{"compound": "RbCrSnSe₄", "space_group": "Pm", "method": "r2SCAN+rVV10 shifted to the HSE06 gap", "static refractive index n(0)": 2.67, "high-frequency dielectric constant ε_∞": 7.12, "index of refraction n for 589 nm light": 2.98, "optical birefringence (λ → ∞)": 0.396, "birefringence at 589 nm": 0.479, "energy at which direct absorption first reaches 1 per micrometre [eV]": 1.58}
{"compound": "ZnGa₂O₄", "space_group": "Imma", "method": "r2SCAN", "number of electrons in occupied 3d states per Zn atom": 9.9, "centre of gravity of the occupied Zn 3d states with respect to the top of the valence band [eV]": -4.22, "number of electrons in occupied 4s states per Ga atom": 0.5, "centre of gravity of the occupied Ga 4s states with respect to the top of the valence band [eV]": -6.32, "number of electrons in occupied 4p states per Ga atom": 0.7, "centre of gravity of the occupied Ga 4p states with respect to the top of the valence band [eV]": -4.27}